crystal & case & theory & remark & Eth (thermochemical, 0 K) [eV] \\
\hline
dissociation of an isolated WHCl5 molecule into WHCl4 and Cl⁻ upon capture of a free electron & - & PBE0-D3(BJ)//ωB97X-D3(BJ) & not checked against measurements & -1.27 \\
gas-phase dissociative electron attachment e⁻ + Mg(NEtMe)(OH) → Mg(NEtMe) + OH⁻ & - & PBE0-D3(BJ)//ωB97X-D3(BJ) & not checked against measurements & 2.87 \\
gas-phase ion-pair formation e⁻ + c-C2H4O → C2H3O⁺ (SMILES [CH]1CO1) + H⁻ + e⁻ & parent molecule: ethylene oxide & r2SCAN-D4//ωB97X-D3(BJ) & not checked against measurements & 11.26 \\
gas-phase dissociative electron attachment e⁻ + ZnEt2(OH2) → ZnEt(OH2)⁻ (as loosely held pieces) + C2H5 & - & r2SCAN-D4//ωB97X-D3(BJ) & not checked against measurements & 1.65 \\
gas-phase ion-pair formation e⁻ + BMe2(OSiMe3) → BMe(OSiMe3)⁺ + CH3⁻ + e⁻ & - & PBE0-D3(BJ)//ωB97X-D3(BJ) & not checked against measurements & 9.38 \\
process e⁻ + CH3CF2 → CF2⁻ + CH3 (DEA, gas phase) & parent molecule: 1,1-difluoroethyl radical & r2SCAN-D4//ωB97X-D3(BJ) & not checked against measurements & 2.28 \\
gas-phase ion-pair formation e⁻ + SbH2Me → SbH2⁻ + CH3⁺ + e⁻ & - & B2GP-PLYP-D3(BJ)//ωB97X-D3(BJ) & not checked against measurements & 10.85 \\
gas-phase ion-pair formation e⁻ + MeCHO → CH3CO⁺ + H⁻ + e⁻ & parent molecule: acetaldehyde & ωB97M-V//ωB97X-D3(BJ) & not checked against measurements & 9.91 \\